Simulation summary

Within HISS, H interstitial in an amorphous In-Zn mixed oxide (In:Zn = 1:5 by moles of metal) (averaged over samples, EF at the CBM, relative to ½H2) (remark: a learned potential made the glass; the activation energy is too high, to judge by measurements) is found to have a ΔEf(min) + ΔEm(long-range) for charge state +1 of 0.43 eV.

oxygen vacancy (V_O) in a-InGaZnO4 (168-atom supercell, sample 4, EF at the CBM, referenced to ½O2) was studied in r²SCAN (remark: a learned potential made the glass; not checked against measurements), where its ΔEf(min) + ΔEm(long-range) for charge state +2 equals 3.60 eV.